{"compound": "B1 MgO", "system": "Ga_Mg center, charge 0, spin 1/2, about Oh symmetry, nucleus: Mg with 6 O at 2.06 to 2.11 Å, 4.24 Å from the atom with the most spin, mean of 6 alike", "method": "HSE", "remark": "this charge is never the stable one; the isotropic part lacks core polarization", "²⁵Mg Fermi contact term a_iso [MHz]": -7.04, "anisotropic ²⁵Mg hyperfine coupling constant b (A∥ = a + 2b) [MHz]": -0.32}